Calculated properties

We ran HSE06 on Be-Zr co-doped wurtzite GaN with 25% Be and 25% Zr on the cation sites (no applied stress, one SQS realization with cell contents Ga24Be12Zr12N48) (remark: not checked against measurements) and found that its kt² is 7.3 %.
We ran r²SCAN on Be at the Zr position (BeZr) in monoclinic ZrO2 (charge -2, C1 symmetry, local vibrational mode: the 2nd highest of 2) (remark: its lab check passed, but had no case like this; may lie within the host's longitudinal optical band) and found that its harmonic vibrational wavenumber is 853 cm⁻¹ and its harmonic wavenumber after ¹⁶O → ¹⁸O isotopic substitution of one oxygen atom 1.55 Å from the defect's beryllium is 839 cm⁻¹.
We ran RPBE//r2SCAN+rVV10 on the removal of one surface atom as CF(g) on diamond(111), with one H on each top C atom, after replacing 9.1 H per nm² by F (0.88 nm² cell) (remark: not checked against measurements; an upper bound) and found that its energy cost of removal at the easiest site found, with any ligands abstracted from the surface is 8.52 eV.
We ran r2SCAN on r2SCAN+rVV10 geometries on a Cl atom (bonded to Mo) of intact adsorbed MoO2Cl2 on hydroxylated m-HfO2(-111) surface with terminal OH, bridging OH and H2O coverages of 2.3, 2.3 and 2.3 nm⁻² (surface coverage 0.76 nm⁻²) (remark: a bond of the surface opens) and found that its Bader charge on Cl in the ground state is -0.50 e, its q_Bader(Cl) with the core hole (hole charge included) is 0.11 e and its adsorbate's uptake of Bader electrons in response to core ionisation (overstates the charge transfer) is 0.28.
When H3O⁺-assisted hydrolysis of the Ge–N bond of GeF3-NH2 (a model cluster for the oxidized germanium nitride surface) in water (3 additional explicit water molecules, 1 M etchant, associative mechanism) is calculated with DLPNO-CCSD(T)/CBS//B3LYP-D4 plus ωB97M-V/SMD solvation (remark: this method missed its lab check; in ωB97M-V/SMD it lies below a neighboring minimum, so is no barrier from that side), the Gibbs energy ΔG of transition state 2 (transfer of hydrogen) relative to the infinitely separated reactants at 25 °C is 23.2 kJ/mol.
We ran PBEsol ΔSCF on r2SCAN+rVV10 geometries on a C atom (in C12H33HfN4; bonded to 2 H, N and C; C-N 1.46 Å, C-C 1.53 Å; one of 3 alike) of reacted Hf(NEtMe)4 (turned into C12H33HfN4 (with H from the slab, on O)) on amorphous Al2O3 bearing 7.2 OH groups per square nanometer (surface coverage 0.45 nm⁻²) (remark: not checked against measurements; one small patch, and a learned potential made the glass; the surface is metastable, as it has a lower form; other products may be lower) and found that its ΔBE(C 1s) vs. gas-phase TEMAHf (reference C bonded to 2 H, N and C) is -0.06 eV.
When a perovskite BaTiO3/BaZrO3 (001) superlattice (1/1 cation-layer stacking, stress-free) is calculated with r2SCAN+rVV10 (remark: not checked against measurements), the formation energy relative to 0.5 perovskite BaTiO3 + 0.5 perovskite BaZrO3 is 26.6 meV per formula unit.
When antisite Si on the C sublattice adjacent to H at an interstitial site (Si_C–H_i) in 4H-SiC (k-type C site, M = 1 μB (q = 0), M = 0 μB (q = -1), metastable structure at q = 0) is calculated with HISS (remark: one charge is never the lowest (negative U)), the ΔQ (0/-1) is 0.84 amu^½ Å and the largest single-atom relaxation between charge states 0 and -1 is 0.10 Å.
When the fluorine-on-oxygen substitutional defect in InGaZnO4 (amorphous) (mean across sites) is calculated with DD-PBE0 (remark: a learned potential made the glass; not checked against measurements; some sites trap no further electrons; some of its traps are shallow in r2SCAN, and may ionise in a larger cell), the transition level ε(-/+) measured down from the CBM is -0.45 eV.
We ran r2SCAN-D4/SMD//B3LYP-D4 on the aqueous cleavage of the Ti-N bond of Ti(OOH)(OH)2-NHTi(OH)3 (a cluster model of titanium nitride in peroxide) by HCl (3 further explicit waters, etchant at 1 mol/L, its parts already together, a path on which the metal first binds the new group) (remark: this method missed its lab check; rough, as its top isn't a saddle; the metal has fewer neighbors than in many solids, so may react far more easily than its film; the metal may hold too few waters; ωB97M-V's barriers on metals are below measured ones; forms with a further bridge, which can be much lower, were left out) and found that its maximum Gibbs energy rise from the reactants or any minimum to a later transition state at 25 °C is 64.1 kJ/mol and its log10(k_Eyring/s⁻¹) per bond at 25 °C with 1 mol/L pre-associated etchant is 1.6.
We ran r2SCAN+rVV10 on a Si atom (bonded to 2 N and 2 C) of intact adsorbed SiMe2(NMe2)2 on α-cristobalite SiO2(101) surface with 4.9 F atoms per nm² (surface coverage 0.61 nm⁻²) and found that its smallest bond length d(Si–N) is 1.71 Å, its longest Si-N bond distance is 1.87 Å, its smallest bond length d(Si–C) is 1.85 Å, its longest Si-C bond distance is 1.86 Å and its z − z(top heavy atom of the adsorbate-free surface) is 1.9 Å.
We ran RPBE on boundary diffusion of the substitutional-Cr/Ni-site-vacancy pair along the Σ3 (111) symmetric tilt boundary with [1-10] tilt axis in CsCl-type NiAl (remark: not checked against measurements) and found that its point-defect segregation energy from bulk NiAl (negative if exothermic) is -0.46 eV.
We ran r2SCAN with half a core hole on an O atom (neighbours Zn at 1.98 Å (which has 4 O), In at 2.14 Å (5 O), In at 2.15 Å (6 O), In at 2.39 Å (5 O)) in amorphous In-Zn-O with In:Zn = 5:1 (defect-free, melt-quenched sample 3, broadened by 1 eV, energy scale aligned to the experimental peak of ZnO) (remark: such values missed their lab check; a learned potential made the glass) and found that its leading-edge position of the O K-edge XAS at σ_abs = 0.25 Mb is 531.05 eV, its spectral centroid E_c of the oxygen K-edge absorption in the range 528 to 548 eV is 538.45 eV, its photon energy of the 1st of 4 absorption maxima at the oxygen K edge is 532.9 eV, its O K-edge XAS peak position (peak 2 of 4) is 535.5 eV, its photon energy at the 3rd of 4 O K-edge absorption maxima is 538.5 eV and its position of the 4th of 4 absorption peaks at the O K edge is 542.8 eV.
When a-W36Si24C40 (liquid-quenched) is calculated with PBEsol (remark: some light atoms bonded to each other; a learned potential made the glass), the characteristic distance from Si to its nearest Si neighbour is 2.51 Å, the typical Si–W distance (closest W to each Si) is 2.51 Å, the typical Si–C distance (closest C to each Si) is 1.93 Å, the characteristic distance from W to its nearest W neighbour is 2.77 Å, the typical W–C distance (closest C to each W) is 2.08 Å and the characteristic distance from C to its nearest C neighbour is 2.45 Å.
When Li diffusion by exchange with a vacancy in TaN (space group P-6m2) (on the Ta sublattice, in a pair with one Ta vacancy) is calculated with r²SCAN (remark: a structure wasn't relaxed in its final electronic state), the QTAIM (Bader) net atomic charge of Li at the saddle point is 0.88 e, the Li magnetic moment at the saddle point is 0.02 μB, the relaxation volume ΔV_rel at the transition state is -4.0 Å^3, the shortest Li-N interatomic distance at the saddle point is 2.26 Å and the shortest Li-Ta interatomic distance at the saddle point is 2.83 Å.
We ran r²SCAN on a Zn atom (bonded to 3 O and 1 H; to 4 O without the defect; 1.89 Å from the defect) at an O vacancy holding one H (charge -1; as H on metal; the missing O was bonded to 2 Ga and 1 Zn; nearest metals Zn at 1.8 Å, Ga at 1.9 Å, Ga at 2.1 Å, Zn at 2.7 Å and Ga at 3.4 Å) in amorphous Ga-Zn-O with Ga:Zn = 1:2 (remark: such values missed their lab check; a learned potential made the glass; metals trap two of the electrons, and in HSE06 such forms are almost never as stable as charge +1) and found that its ⁶⁷Zn NMR quadrupolar coupling parameter C_Q is 39.5 MHz and its EFG asymmetry parameter η is 0.12.